First-principles data

| crystal | case | functional | remark | log10(k_forward [s⁻¹]), ZPE included, at 125 °C | log10(k_forward [s⁻¹]), ZPE included, at 400 °C | log10 of the ZPE-corrected reverse rate constant in s⁻¹ at 125 °C | log10 of the ZPE-corrected reverse rate constant in s⁻¹ at 400 °C |
|---|---|---|---|---|---|---|---|
| interfacial O vacancy in the SiO2/Si(001) model 2 | 1.4 Å into the Si from interface 1, total charge 0, reaction: Si-Si + H2O → Si-OH + H-Si | HISS + transition-state theory with a kT/h prefactor | one path at one site in one model; may include a change elsewhere in the stack; not checked against measurements | -4.7 | 2.7 | -6.6 | 1.6 |